{"formula": "Nb3Mo2Ru", "case": "(010)-oriented slab, film thickness ~14 Å, {110}-oriented with respect to the parent cubic axes, Co in place of the outermost Ru", "xc": "HSE06", "remark": "doubtful", "largest atomic spin magnetic moment [Bohr magnetons]": 1.865}